HgCd3Te4 (space group No. 215), N(Te) by r²SCAN+rVV10 with HSE06 band edges -> trap level E_t − E_v (-/0) 0.04 eV, trap depth E_c − E_t (-/0) 1.08 eV
Sn2O(CN2) (space group No. 56), H(i), growth conditions most conducive to defect formation by r²SCAN with HSE06 band edges -> ΔE_f(q = +1) with the Fermi energy at the VBM 0.50 eV, ΔE_f(q = 0) with the Fermi energy at the VBM 2.06 eV, ΔE_f(q = -1) with the Fermi energy at the VBM 2.64 eV
Bi6SeO12 (space group R-3), (11-20) surface, ending in Bi over O and BiO, from the bulk band edges by HSE06 -> ionization potential 5.4 eV
Zr3Al4C6(10-17) surface (space group No. 166), Al-terminated, with C and C beneath by r²SCAN -> isotropic part of the surface stress tensor (positive for tension) 1.1 N/m
Ba3Ga3NbSi2O14 (space group P321), neutral O vacancy, site 6g at 0.11 0.89 0.77, O-rich by r²SCAN -> defect formation energy (no ionic relaxation) 5.59 eV, change in total magnetic moment 0.0 μB
Ga4Sb3As (space group P-43m), O on As's site by r²SCAN+rVV10 with HSE06 band edges -> trap level E_t − E_v (0/+) 0.23 eV, trap depth E_c − E_t (0/+) 0.24 eV, trap level E_t − E_v (-/0) 0.30 eV, trap depth E_c − E_t (-/0) 0.17 eV
Rb2CdCl4 (space group I4/mmm), Cd on Rb's site by HSE06 -> trap level E_t − E_v (-/+) 3.55 eV, trap depth E_c − E_t (-/+) 1.03 eV
LaCrO3(110) surface (space group No. 221), terminated by a half layer of O, with LaCrO beneath, from the bulk band edges by r²SCAN+U -> ionization potential 5.2 eV
YRuGa3 (space group Pm-3m), Ga and Ru on each other's sites, charge: 0 by r²SCAN -> swap energy ΔE_swap for two nearby atoms 1.91 eV
C8H8O2 (space group No. 14), V(H), Wyckoff 4e, x = 0.39, y = 0.67, z = 0.68 by r²SCAN+rVV10 with HSE06 band edges -> unpaired electron number in the q = +1 state 0.00, unpaired electron number in the q = 0 state 1, unpaired electron number in the q = -1 state 0.00
Cr2As(110) surface (space group No. 129), terminated by a half layer of Cr, with CrAs beneath by r²SCAN -> work function Φ 3.7 eV
GeSi15 (space group P-1), (131) surface, ending in GeSi15 over GeSi15 by r²SCAN -> vertical relaxation of surface germanium (negative towards the centre of the slab) 0.51 Å
orthorhombic Zr2WO4(PO4)2, Zr(i), growth conditions most conducive to defect formation by r²SCAN with HSE06 band edges (remark: further charges may be stable) -> formation energy with the Fermi level at midgap 2.41 eV
monoclinic Sr2ZnWO6, W(Zn) by HSE06 (remark: The perfect crystal gains by a distortion that a defect or a carrier set off in another calculation, so it is probably unstable at 0 K, and these numbers are for the undistorted form) -> trap level E_t − E_v (0/+) 4.07 eV, trap depth E_c − E_t (0/+) 0.52 eV, trap level E_t − E_v (-/0) 4.12 eV, trap depth E_c − E_t (-/0) 0.47 eV, trap level E_t − E_v (2-/-) 4.19 eV, trap depth E_c − E_t (2-/-) 0.39 eV
SrBi2O4(100) surface (space group No. 12), Bi-terminated, with 2 O beneath by r²SCAN+rVV10 -> E_surf 0.2 J/m²
sphalerite ZnTe, Ta(i) by HSE06 -> trap level E_t − E_v (+/2+) 1.40 eV, trap depth E_c − E_t (+/2+) 0.92 eV, trap level E_t − E_v (0/+) 1.93 eV, trap depth E_c − E_t (0/+) 0.39 eV